Calculated properties

Compound; Case; Theory; Remark; Result
organosilicate glass (SiCOH) with CH2 as a quarter of its bridges (modelled as Si32C16O48H32); reaction Si-O + CH3OH → Si-OCH3 + H-O of one molecule with one Si-O bond, at one 1.62 Å bond picked as typical, with the attacked Si bonded to 3 O and 1 C, and the leaving O to 2 Si at an angle of 133° to the bond, with the molecule beside it, before it reacts; r2SCAN+rVV10; the glass is a bond-switching model; "d(Si–O) between the attacked and leaving atoms 1.62 Å; distance between the attacked Si and the O of the molecule 5.74 Å; distance between the O of the molecule and the transferred H 0.97 Å; leaving O–transferred H separation 5.26 Å"
CaMgSi₂O₆ in non-crystalline form; reaction Si-O + NH3 → Si-NH2 + H-O of one molecule with one Si-O bond, at one 1.65 Å bond picked for a low product, with the attacked Si bonded to 4 O, and the leaving O to 1 Si and 2 Mg at angles of 113° and 125° to the bond, with the molecule beside it, before it reacts; r2SCAN+rVV10; "a learned potential made the glass; other bonds change too"; "d(Si–O) between the attacked and leaving atoms 1.65 Å; distance between the attacked Si and the N of the molecule 4.40 Å; distance between the N of the molecule and the transferred H 1.01 Å; leaving O–transferred H separation 5.29 Å"
amorphous Zn2SiO4; reaction Si-O + CH3OH → Si-OCH3 + H-O of one molecule with one Si-O bond, at one 1.62 Å bond picked as typical, with the attacked Si bonded to 4 O, and the leaving O to 1 Si and 2 Zn at angles of 120° and 141° to the bond, with the molecule beside it, before it reacts; r2SCAN+rVV10; "a learned potential made the glass; other bonds change too"; "d(Si–O) between the attacked and leaving atoms 1.63 Å; distance between the attacked Si and the O of the molecule 2.87 Å; distance between the O of the molecule and the transferred H 1.04 Å; leaving O–transferred H separation 1.41 Å"
a-SiO_x with x = 1.75 (simulation cell: Si₄₀O₇₀); reaction Si-O + HBr → Si-Br + H-O of one molecule with one Si-O bond, transition state for attack on a representative 1.63 Å Si–O bond, attacked Si coordinated by 4 O, leaving O by 2 Si at 137° to that bond; r2SCAN+rVV10; the glass is a bond-switching model; "d(Si–O) between the attacked and leaving atoms 1.86 Å; distance between the attacked Si and the Br of the molecule 2.70 Å; distance between the Br of the molecule and the transferred H 2.10 Å; leaving O–transferred H separation 1.02 Å"
a-SiO_x with x = 1.5 (simulation cell: Si₄₄O₆₆); reaction Si-O + HCl → Si-Cl + H-O of one molecule with one Si-O bond, at one 1.66 Å bond picked for a low transition state, with the attacked Si bonded to 2 O and 2 Si, and the leaving O to 2 Si at an angle of 145° to the bond, at the transition state; r2SCAN+rVV10; the glass is a bond-switching model; "d(Si–O) between the attacked and leaving atoms 2.13 Å; distance between the attacked Si and the Cl of the molecule 2.29 Å; distance between the Cl of the molecule and the transferred H 2.15 Å; leaving O–transferred H separation 0.98 Å"